DFT results

| crystal | space group | case | method | result |
|---|---|---|---|---|
| Sr2Mn2O5 | P4/mmm | spins ferromagnetic | PBE | formation energy per atom -2.4 eV per atom |
| Ba2Pd4PBi3 | P4mm | - | PET-OMat-S (machine-learned potential) | frequency of the lowest Γ-point optical mode (negative values denote imaginary frequencies) 33.82 cm⁻¹ |